Relaxed structures from a DFT study of the reaction Si3H8* → SiH3SiH2SiH2* + H* on Si-terminated MnP-type RhSi(011) (axes b < a < c) precovered with 4.4 PF3 per nm²

They can include metastable forms and reference structures, such as a clean host or a free molecule. Learned potentials proposed many of the starting structures, and made any amorphous part.

A slab (F21P7Rh48Si48), relaxed in rev-vdW-DF2 with the first 48 atoms held:
124
Lattice="13.2151 0 0 -5.5688 11.9845 0 0 0 27.5" pbc="T T F"
Si 12.645 1.027 6
Si 5.431 1.414 6
Si 7.949 4.023 6
Si 0.735 4.41 6
Si 3.253 7.019 6
Si 9.255 7.406 6
Si -1.443 10.016 6
Si 4.559 10.403 6
Rh 10.353 0.718 6.726
Rh 1.421 2.201 6.726
Rh 5.657 3.714 6.726
Rh 9.94 5.197 6.726
Rh 0.961 6.71 6.726
Rh 5.244 8.194 6.726
Rh -3.735 9.707 6.726
Rh 0.548 11.19 6.726
Rh 3.475 0.243 6.992
Rh 7.711 1.756 6.992
Rh -1.221 3.239 6.992
Rh 3.015 4.752 6.992
Rh 7.298 6.235 6.992
Rh -1.681 7.748 6.992
Rh 2.602 9.231 6.992
Rh 6.838 10.744 6.992
Si 3.701 2.543 7.718
Si 9.702 2.93 7.718
Si -0.995 5.539 7.718
Si 5.006 5.926 7.718
Si 7.524 8.535 7.718
Si 0.31 8.922 7.718
Si 2.828 11.531 7.718
Si -4.386 11.918 7.718
Si 0.161 2.173 8.795
Si 6.162 2.559 8.795
Si 8.68 5.169 8.795
Si 1.466 5.556 8.795
Si 3.984 8.165 8.795
Si -3.23 8.552 8.795
Si -0.712 11.161 8.795
Si 5.289 11.548 8.795
Rh 6.848 0.35 9.521
Rh 11.084 1.863 9.521
Rh 2.152 3.346 9.521
Rh 6.388 4.859 9.521
Rh -2.544 6.343 9.521
Rh 1.692 7.856 9.521
Rh 5.975 9.339 9.521
Rh -3.004 10.852 9.521
Rh 4.217 1.403 9.742
Rh 8.453 2.912 9.727
Rh -0.485 4.399 9.723
Rh 3.76 5.91 9.724
Rh 8.04 7.396 9.734
Rh -0.948 8.91 9.733
Rh 3.338 10.39 9.726
Rh 7.581 11.898 9.73
Si 9.153 0.678 10.505
Si 1.897 1.091 10.518
Si 4.473 3.677 10.491
Si 10.405 4.105 10.52
Si -0.269 6.701 10.461
Si 5.717 7.093 10.524
Si 8.29 9.67 10.522
Si 1.013 10.092 10.525
Si 5.592 0.44 11.632
Si 11.725 0.768 11.61
Si 0.902 3.436 11.599
Si 7.045 3.773 11.62
Si 9.433 6.453 11.642
Si 2.357 6.778 11.608
Si 4.714 9.447 11.617
Si -2.376 9.782 11.65
Rh 7.732 1.567 12.216
Rh -1.389 3.171 12.219
Rh 3.04 4.556 12.179
Rh 7.129 6.182 12.231
Rh 2.439 9.176 12.213
Rh 6.847 10.559 12.227
Rh 3.297 0.181 12.255
Rh -1.682 7.586 12.264
Rh 0.332 5.614 12.466
Rh 0.665 1.187 12.824
Rh 5.031 2.584 12.798
Rh 9.208 4.165 12.82
Rh 8.838 8.599 12.82
Rh -0.188 10.143 12.848
Rh 4.169 11.587 12.831
Si 5.265 4.929 12.945
Rh 4.468 7.124 12.877
Si 9.953 1.945 12.959
Si 2.699 2.372 12.984
Si -1.937 5.345 13.017
Si 0.579 7.901 12.98
Si 6.492 8.341 13.003
Si -4.161 10.955 13.037
Si 1.844 11.337 13.015
P 0.083 1.664 14.914
P 5.167 2.171 14.978
P 8.796 4.101 15.013
P 3.705 6.857 14.967
P 8.96 8.195 15.006
P -0.582 10.058 15.04
P 4.493 11.082 14.97
F 0.522 3.088 15.446
F 11.819 1.692 15.495
F 3.387 5.392 15.489
F 2.364 7.513 15.502
F 6.064 1.047 15.635
F 3.803 9.818 15.621
F 5.937 10.848 15.582
F 8.297 2.766 15.703
F 7.812 5.095 15.744
F 9.858 7.079 15.672
F -1.075 8.717 15.725
F 3.828 1.858 15.775
F 7.623 7.891 15.805
F -1.555 11.047 15.79
F 5.623 3.377 15.893
F 10.058 4.319 15.943
F -3.798 9.411 15.909
F 9.551 0.152 16.026
F 0.691 10.268 15.958
F 0.73 0.806 16.074
F 4.658 7.274 16.15
